Simulation summary

We ran PBEsol+SOC on W$_3$Pd$_2$ in I4/mmm and found that its density of states N(E) averaged over approximately E$_F$ ± 0.2 eV is 0.766 states/eV per atom.